First-principles data

Compound & Space group & System & experimental value & Functional & Remark & Calculated bandgap energy [eV] \\
\hline
Pt$_{2}$Cu$_{3}$Al$_{5}$ & P4/mmm & +1.5% biaxial strain parallel to (001) & - & revPBE & - & 0.00 \\
AgCuAu2Sn2 & Immm & -1.5% uniaxial strain along [001] & - & PBE+D3(BJ) & - & 0.00 \\
Mg$_{2}$Pt & P6$_{2}$22 & +2% biaxial (10$\bar{1}$0) strain at constant perpendicular cell length & - & r2SCAN meta-GGA & - & 0.00 \\
BaCaVO4 & I4mm & -1.5% biaxial strain in the (100) plane & - & DFT (PBEsol) & - & 0.00 \\
PbCdSeTe & P3m1 & - & - & GW (G0W0 from PBE) & - & 1.17 \\
LiCd$_{5}$O$_{3}$F$_{5}$ & R3m & +1% biaxial strain parallel to (0001) & - & HSE06@PBE & - & 2.31 \\
Co$_{2}$NiSi$_{6}$ & I4/mmm & - & - & revPBE & - & 0.00 \\
GaSe & - & nanosheet & - & WC & - & 1.73 \\
ordered RbTa$_{0.5}$Nb$_{0.5}$O$_{3}$ & Pmm2 & at 20 gigapascals & - & DFT (PBEsol) & - & 1.85 \\
tausonite (SrTiO$_{3}$) & - & uniaxial strain ∥ [110]: -2.4% & unstrained SrTiO3 (cubic perovskite, Pm-3m): band gap = 3.2 eV & GW (G0W0 from LDA) & - & 3.30 \\
ZnSiN$_{2}$ & R$\bar{3}$m & shear strain of +5.4% between the [0001] and [11$\bar{2}$0] directions & - & r2SCAN meta-GGA & - & 2.36 \\
ordered Al$_{0.5}$Ga$_{0.5}$P$_{0.5}$As$_{0.5}$ & Pmc2$_{1}$ & at 2 gigapascals & - & HSE06@PBE & doubtful: the k-points may have missed a band edge, or a crossing of bands & 1.82 \\
zinc-blende CdSe & F-43m & - & band gap = 1.7 eV (zincblende, 300 K) & HSE06@PBE & - & 1.38 \\
SnGeSi$_{10}$ & Cm & -1% biaxial strain parallel to (100) & - & HSE06@PBE & - & 1.01 \\
W2MoHfS8 & P3m1 & - & - & optB88-vdW & - & 0.00 \\
YSc$_{2}$Al$_{3}$N$_{6}$ & C2 & - & - & DFT-LDA & - & 0.73 \\